Task: estimate the r²SCAN result for orthorhombic Cr$_{2}$MgO$_{5}$ (Cmcm) (lattice parameters set to MgV$_{2}$O$_{5}$ values).
Answer: net magnetic moment 0.50 μB/atom